Ti4CuZn, thin (110)-oriented layer, ca. 10 Å thick by PBEsol → electronic density of states near the Fermi level (within about 0.2 eV) 1.322 states/eV per atom
AgAl (#129), (100) face, 8.6 Å thick film by TASK → electronic density of states near the Fermi level (within about 0.2 eV) 0.316 states/eV per atom
MgAg3 (#194) by r2SCAN → electronic density of states near the Fermi level (within about 0.2 eV) 0.253 states/eV per atom
MgLa2 (#63), (001) face, 11.4 Å thick film by SCAN+rVV10 (remark: doubtful: the cells may differ in a second way, such as a distortion that only some of them made, so their differences needn't come from the stated change) → electronic density of states near the Fermi level (within about 0.2 eV) 1.109 states/eV per atom
RuRh2 (#139), (001) face, 22.7 Å thick film by PBEsol → electronic density of states near the Fermi level (within about 0.2 eV) 1.049 states/eV per atom
MgMo4Ir5 (#123), (110) face, 5.9 Å thick film by PBEsol → electronic density of states near the Fermi level (within about 0.2 eV) 0.947 states/eV per atom
Bi2AsTe (#166), (10-10) face, 7.8 Å thick film by r2SCAN+SOC (remark: doubtful) → electronic density of states near the Fermi level (within about 0.2 eV) 0.527 states/eV per atom
TaNiAl2 (#123), (110) face, 8.0 Å thick film by LDA → electronic density of states near the Fermi level (within about 0.2 eV) 0.515 states/eV per atom
YScNi2Zn (#44), (100) face, 10.3 Å thick film by PBEsol → electronic density of states near the Fermi level (within about 0.2 eV) 0.689 states/eV per atom
Y2Sb (#129), (101) face, 11.7 Å thick film by r2SCAN+SOC → electronic density of states near the Fermi level (within about 0.2 eV) 1.166 states/eV per atom
Zr6AlN (R-3), (11-20) surface, 4.2 Å film by r2SCAN → electronic density of states near the Fermi level (within about 0.2 eV) 1.130 states/eV per atom
La3Pt2NiIn3 (#189) by r2SCAN+rVV10 → electronic density of states near the Fermi level (within about 0.2 eV) 0.768 states/eV per atom
TaW2Mo8 (#12), (110) face, 12.4 Å thick film by r2SCAN → electronic density of states near the Fermi level (within about 0.2 eV) 0.684 states/eV per atom
VPt4Pd2 (#12), (100) face, 8.6 Å thick film by r2SCAN+SOC → electronic density of states near the Fermi level (within about 0.2 eV) 1.109 states/eV per atom
NbTe3 (#63) by HSE06+D3(BJ) → electronic density of states near the Fermi level (within about 0.2 eV) 0.325 states/eV per atom
Ba3Sr3Ca (#176), (0001) face, 10.3 Å thick film by r2SCAN+SOC → electronic density of states near the Fermi level (within about 0.2 eV) 1.641 states/eV per atom